Simulation summary

formula; space group; case; experiment; method; remark; result
ceria (CeO2); Fm-3m, #225; -; formation enthalpy = -1089.9 kJ/mol (298 K); DFT (LDA); -; formation enthalpy -3.84 eV/atom
Rb2MgCl2Br2; I4/mmm; -; -; MACE-MPA-0 (machine-learned potential); -; bulk modulus B 18 GPa
KAgTe; P63/mmc; -; -; DFT (r2SCAN); -; volume per atom 31.8 Å3/atom
HgZnPb2As4; I-4, #82; -; -; AM05; doubtful: it includes the strain energy of another functional's geometry; formation enthalpy 0.07 eV/atom
Sc4HfTaCo6; I4/mmm, #139; -; -; PBEsol+DMFT; -; computed E_g 0.00 eV
Ga3AlAsSb3; Pmm2, #25; -; -; AM05; -; volume per atom 27.3 Å3/atom
TaNbMo8; Cmmm, #65; +2% biaxial strain parallel to (001); -; r2SCAN+SOC; -; average in-plane stress (σ_xx + σ_yy)/2 (tensile > 0) 7.091 GPa
Sc3Ru2Ni; Cmmm, #65; -; -; PET-OMat-S (machine-learned potential); without LO-TO splitting; highest Γ-point phonon frequency 259 cm-1
In2Ga3AsP4; R3m, #160; -; -; DFT (r2SCAN); -; "mass density 4.622 g/cc; average nearest-neighbour interatomic distance 2.420 Å; lattice constant a 4.006 Å; c-axis lattice parameter 49.45 Å; average distance from the P site to its 4 nearest neighbors 2.448 Å"
Al3BN2P2; P-4m2, #115; -; -; rMGGAC; doubtful; reciprocal of the direction-averaged inverse hole effective mass 0.455 m0
BeCd3S2Se2; R3m, #160; ε_biax = +1% in the (10-10) plane, all other strains zero; -; DFT (r2SCAN); doubtful; static k value 10.1
Rb2CaCl2I2; I4/mmm; at 1.5 GPa; -; HSE06+BSE; -; index of refraction n at a wavelength of 589 nm accounting for electron-hole attraction 1.947